DFT results

compound, space group, functional, result
SiSSe, P3m1, PET-MAD-S 1.6+D3(BJ) (machine-learned potential), shear modulus (VRH average) 30.35 GPa; aggregate Young's modulus Y (VRH) 75.50 GPa; elastic stiffness constant C11 174.3 GPa; elastic stiffness constant C12 53.84 GPa; elastic stiffness constant C13 7.00 GPa; elastic stiffness constant C33 51.90 GPa
MnFeNi6, "P4/mmm, #123", MEAM (force field), shear modulus (VRH average) 82.12 GPa; aggregate Young's modulus Y (VRH) 213.9 GPa; elastic stiffness constant C11 259.6 GPa; elastic stiffness constant C12 140.5 GPa; elastic stiffness constant C13 140.6 GPa; elastic stiffness constant C33 261.2 GPa
InGa2N3, "P63mc, #186", GFN1-xTB (tight binding), shear modulus (VRH average) 42.13 GPa; aggregate Young's modulus Y (VRH) 109.4 GPa; elastic stiffness constant C11 147.7 GPa; elastic stiffness constant C12 61.17 GPa; elastic stiffness constant C13 54.21 GPa; elastic stiffness constant C33 182.8 GPa
Al3P2Sb, "P3m1, #156", PBE, shear modulus (VRH average) 38.86 GPa; aggregate Young's modulus Y (VRH) 97.81 GPa; elastic stiffness constant C11 125.0 GPa; elastic stiffness constant C12 40.20 GPa; elastic stiffness constant C13 34.38 GPa